Formula & Space group & Functional & max. atomic moment [μ_B] & Spontaneous magnetization [T] & Absolute value of the spin polarization at E$_F$ [%] & Energetic preference for ferromagnetism over the lowest-lying alternative ordering [meV per magnetic atom] \\
\hline
TaMn6Ir6 & Cmmm & r2SCAN meta-GGA & 3.74 & 0.01 & 14 & -422 \\